Computed values

tetragonal SrPb₂SnO (space group #123) by PBEsol → shear modulus (Hill average) 30.81 GPa, Young's modulus (Hill average) 78.35 GPa, elastic constant C11 104.5 GPa, elastic constant C12 29.06 GPa, elastic constant C13 30.70 GPa, elastic constant C33 126.4 GPa
tetragonal Li₆SbAs (space group #123), m/n superlattice, m = 1, n = 1 by PET-MAD-S 1.6+D3(BJ) (machine-learned potential) → shear modulus (Hill average) 32.78 GPa, Young's modulus (Hill average) 76.84 GPa, Poisson's ratio (Hill average) 0.172, longitudinal speed of sound in a polycrystal 5.045 km/s, transverse speed of sound in a polycrystal 3.175 km/s, elastic Debye temperature 419.9 K
orthorhombic VRh₂Ag (space group #40) by PET-OMat-S (machine-learned potential) → shear modulus (Hill average) 68.82 GPa, Young's modulus (Hill average) 182.4 GPa, Poisson's ratio (Hill average) 0.325, longitudinal speed of sound in a polycrystal 5.060 km/s, transverse speed of sound in a polycrystal 2.577 km/s, elastic Debye temperature 351.7 K
CaCd2As2 (space group P-3m1) by PET-OMAD-S (machine-learned potential) → shear modulus (Hill average) 29.61 GPa, Young's modulus (Hill average) 75.07 GPa, elastic constant C11 107.3 GPa, elastic constant C12 41.61 GPa, elastic constant C13 29.78 GPa, elastic constant C33 76.89 GPa
cubic SrScIr₄ (space group #216) by PET-OMat-S (machine-learned potential) → shear modulus (Hill average) 46.48 GPa, Young's modulus (Hill average) 128.1 GPa, elastic constant C11 217.9 GPa, elastic constant C12 154.4 GPa, elastic constant C44 60.03 GPa, Poisson's ratio (Hill average) 0.378
hexagonal Y₃PdZn₃Si₂ (space group #189) by PET-OMat-S (machine-learned potential) → shear modulus (Hill average) 49.07 GPa, Young's modulus (Hill average) 123.2 GPa, elastic constant C11 133.1 GPa, elastic constant C12 36.25 GPa, elastic constant C13 71.52 GPa, elastic constant C33 140.9 GPa
monoclinic Zn₂Ga₂Sn₂Sb₅P (space group #5) by PET-OMat-S (machine-learned potential) → shear modulus (Hill average) 22.67 GPa, Young's modulus (Hill average) 57.95 GPa, Poisson's ratio (Hill average) 0.278, longitudinal speed of sound in a polycrystal 3.750 km/s, transverse speed of sound in a polycrystal 2.079 km/s, elastic Debye temperature 221.2 K
rhombohedral Zr₃TiF₈ (space group #160) by PET-MAD-S 1.6+D3(BJ) (machine-learned potential) → shear modulus (Hill average) 25.24 GPa, Young's modulus (Hill average) 59.77 GPa, elastic constant C11 168.9 GPa, elastic constant C12 -7.79 GPa, elastic constant C13 -0.91 GPa, elastic constant C33 34.51 GPa
monoclinic Hg₂Zn₂Se₃Te (space group #6) by PBEsol → shear modulus (Hill average) 18.42 GPa, Young's modulus (Hill average) 49.52 GPa, Poisson's ratio (Hill average) 0.344, longitudinal speed of sound in a polycrystal 3.343 km/s, transverse speed of sound in a polycrystal 1.630 km/s, elastic Debye temperature 182.1 K
orthorhombic MoTa₂W₃ (space group #35) by PET-OMAD-S (machine-learned potential) → shear modulus (Hill average) 82.00 GPa, Young's modulus (Hill average) 221.1 GPa, Poisson's ratio (Hill average) 0.348, longitudinal speed of sound in a polycrystal 4.525 km/s, transverse speed of sound in a polycrystal 2.183 km/s, elastic Debye temperature 288.5 K
W3VGeSi7 (space group P4mm) by PET-MAD-S 1.6 (machine-learned potential) → shear modulus (Hill average) 169.9 GPa, Young's modulus (Hill average) 394.1 GPa, elastic constant C11 350.8 GPa, elastic constant C12 122.9 GPa, elastic constant C13 85.30 GPa, elastic constant C33 453.0 GPa
monoclinic MgAu₂F₈ (space group #12) by HSE06+D3(BJ) (remark: doubtful: the cell is unstable against strain in DFT) → shear modulus (Hill average) 12.62 GPa, Young's modulus (Hill average) 33.38 GPa, Poisson's ratio (Hill average) 0.323
tetragonal Mo₇Ag (space group #123) by MACE-MPA-0 (machine-learned potential) → shear modulus (Hill average) 69.83 GPa, Young's modulus (Hill average) 190.6 GPa, elastic constant C11 316.7 GPa, elastic constant C12 192.4 GPa, elastic constant C13 186.7 GPa, elastic constant C33 348.6 GPa
Mn2Co (space group P-3m1) by SevenNet-l3i5 (machine-learned potential) (remark: doubtful) → shear modulus (Hill average) 63.19 GPa, Young's modulus (Hill average) 170.5 GPa, elastic constant C11 364.3 GPa, elastic constant C12 172.2 GPa, elastic constant C13 79.83 GPa, elastic constant C33 323.4 GPa
AsB3O6 (space group C2) by PBEsol → shear modulus (Hill average) 35.27 GPa, Young's modulus (Hill average) 86.86 GPa, Poisson's ratio (Hill average) 0.231, longitudinal speed of sound in a polycrystal 5.716 km/s, transverse speed of sound in a polycrystal 3.379 km/s, elastic Debye temperature 502.2 K
cubic Ba₂ScAuO₆ (space group #225) by vdW-DF3-opt1 → shear modulus (Hill average) 88.05 GPa, Young's modulus (Hill average) 221.2 GPa, elastic constant C11 277.9 GPa, elastic constant C12 87.59 GPa, elastic constant C44 83.61 GPa